Computed values

## BiTaO4 in C2/c
DFT (r2SCAN) results
density: 9.530 g/cm³
mean distance to the nearest neighbour: 1.994 Å
lattice constant a: 7.106 Å
lattice constant b: 11.19 Å
lattice constant c: 5.042 Å
β of the conventional cell: 127.9 °
experiment: BiTaO4 (phase not stated): density 9.149 g/cm³ (from XRD lattice parameters)